Within DFT-PBEsol, TiNiSi₄ (P4/mmm) is found to have a ρ(300 K) of 15.1 μΩ cm. BaSnPbO₃ (Cc) was studied in DFT-PBEsol, where its mean clamped-ion dielectric constant equals 5.954 and its mean long-wavelength refractive index equals 2.440.